rev-vdW-DF2 run on hexagonal Co6HfGe6 (space group P6/mmm) (remark: doubtful: it includes the strain energy of another functional's geometry) finished: heat of formation = -0.33 eV/atom
SevenNet-0 (machine-learned potential) run on rhombohedral FeRu (space group R-3m) (remark: not the ground state) finished: heat of formation = 0.09 eV/atom
DFT (LDA) run on Ga3NPAs (space group P3m1) (remark: doubtful: it includes the strain energy of another functional's geometry) finished: heat of formation = -0.20 eV/atom
DFT (r2SCAN) run on hexagonal In2ZnGeO6 (space group P-6m2) finished: heat of formation = -1.63 eV/atom
r²SCAN+rVV10 run on hexagonal PtSTe (space group P-6m2) (remark: doubtful: it includes the strain energy of another functional's geometry) finished: heat of formation = 0.03 eV/atom
PBE+U run on monoclinic Mo2FeNaO8 (space group C2/c) finished: heat of formation = -2.04 eV/atom
DFT (LDA) run on NbTa3Si4 (space group Pmm2) finished: heat of formation = -0.36 eV/atom
DFT (r2SCAN) run on rhombohedral Fe3TeO6 (space group R3) finished: heat of formation = -1.33 eV/atom